When the band of the O-H stretch of hydrogen-bonded OH bonded to Si (one mode per cell) at the reacting site after the step O-H* + (O)2Hf(NEtMe)2* → (O)3Hf(NEtMe)* + HNEtMe (earlier: Hf(NEtMe)4 binds at O-H and loses NEtMe as HNEtMe, then the grafted group loses NEtMe as HNEtMe to another O-H) on amorphous SiO$_{2}$ surface carrying 4.1 × 10¹⁴ OH/cm² (1.5 nm² cell) is calculated with r2SCAN+rVV10 (remark: such values missed their lab check in r2SCAN+rVV10; one small patch, and a learned potential made the glass; the product may have lower forms; rough for a hydrogen-bonded group), the fundamental frequency in the Morse oscillator model is 3365 cm⁻¹.